Calculated properties

| Formula | System | Method | Remark | Activation energy from the adsorbed reactant [eV] |
|---|---|---|---|---|
| reaction Ru(EtCp)(dmpd)* → Ru(EtCp)* + dmpd* on Ru(10-15) precovered with 5.9 O per nm² | 1.69 nm² cell, dmpd: 2,4-dimethylpentadienyl | optB88-vdW//rev-vdW-DF2 | the same calculation in rev-vdW-DF2 missed its lab check on clean surfaces' barriers; the layer rearranges into a higher form than its reference, and a lower one may exist; the barrier may be far too high, as the path may not begin at the reactant's lowest pose; the search may have missed a lower arrangement of the layer | 0.69 |